1T-VSe2: calculated and measured properties

### Lattice constant c
| source | value | notes |
|---|---|---|
| lab | 6.12 Å | 1T |
| lab | 6.104 Å | - |
| lab | 6.1 Å | 1T |
| lab | 6.134 Å | CdI2 type |
| r²SCAN | 6.388 Å | calculated |
| HSEsol | 6.239 Å | calculated |
| BEEF-vdW | 6.568 Å | calculated |
| GGA-PBEsol | 6.176 Å | calculated |
| LDA | 5.937 Å | calculated |
| GGA-PBE | 7.054 Å | calculated |
| PBE0 | 6.998 Å | calculated |
| SCAN | 6.348 Å | calculated |
| rev-vdW-DF2 | 6.147 Å | calculated |
| HSE06 | 6.877 Å | calculated |
| vdW-DF2 | 6.39 Å | calculated |
| r2SCAN-L | 6.368 Å | calculated |
| optB88-vdW | 6.213 Å | calculated |
| PBE+D3 | 5.992 Å | calculated |